Simulation summary

r2SCAN run on La6FePd2 (P21/c) finished: Fe atomic magnetic moment μ(Fe) = 0.52 μ_B
r2SCAN run on Al4Pt2V (No. 166) finished: V atomic magnetic moment μ(V) = 2.15 μ_B, Pt atomic magnetic moment μ(Pt) = 0.06 μ_B
r2SCAN run on CuAg6F8 (No. 12) finished: Cu atomic magnetic moment μ(Cu) = 0.74 μ_B
r2SCAN run on AlCo8Fe4Si3 (No. 166) finished: Al atomic magnetic moment μ(Al) = -0.06 μ_B
r²SCAN+rVV10 run on Am2RbCl8 (No. 12) finished: Am atomic magnetic moment μ(Am) = 5.58 μ_B
r2SCAN run on PtCrZr2 (No. 123) finished: Zr atomic magnetic moment μ(Zr) = -0.25 μ_B, Cr atomic magnetic moment μ(Cr) = 1.45 μ_B
r²SCAN+U run on MnCuAgCl6 (No. 163) finished: Ag atomic magnetic moment μ(Ag) = -0.20 μ_B, Cu atomic magnetic moment μ(Cu) = -0.67 μ_B, Mn atomic magnetic moment μ(Mn) = 4.34 μ_B, Cl atomic magnetic moment μ(Cl) = -0.11 μ_B
r²SCAN+U+rVV10 run on C6H18Mn2O16 (No. 2) finished: Mn atomic magnetic moment μ(Mn) = 4.26 μ_B